crystal & symmetry & theory & phonon contribution to the Helmholtz free energy (T = 50 K) [meV atom⁻¹] & phonon contribution to the Helmholtz free energy (T = 100 K) [meV atom⁻¹] & phonon contribution to the Helmholtz free energy (T = 200 K) [meV atom⁻¹] & phonon contribution to the Helmholtz free energy (T = 298 K) [meV atom⁻¹] & phonon contribution to the Helmholtz free energy (T = 600 K) [meV atom⁻¹] & phonon contribution to the Helmholtz free energy (T = 1000 K) [meV atom⁻¹] \\
\hline
L12 TaIr3 & Pm-3m & r2SCAN & 27 & 23 & 4 & -27 & -165 & -409 \\